{"compound": "sulfur", "space_group": "Cmcm, No. 63", "system": "under an applied pressure of 4 GPa", "method": "HSE06+D3", "lattice constant a [Å]": 9.011, "lattice constant b [Å]": 4.863, "lattice constant c [Å]": 3.736, "density [g/cm³]": 2.601, "mean distance to the nearest neighbour [Å]": 1.854, "shortest distance from S to its first shell of neighbours [Å]": 1.854, "measured": "S (α, orthorhombic, Fddd) at ambient pressure: density = 2 g/cm³"}
{"compound": "SnSi7", "space_group": "P-4m2, No. 115", "system": "+0.5% (001) biaxial strain", "method": "r2SCAN", "lattice constant a [Å]": 3.959, "lattice constant c [Å]": 11.15, "density [g/cm³]": 2.997, "mean distance to the nearest neighbour [Å]": 2.400, "shortest distance from Sn to its first shell of neighbours [Å]": 2.547, "longest distance from Sn to its first shell of neighbours [Å]": 2.547}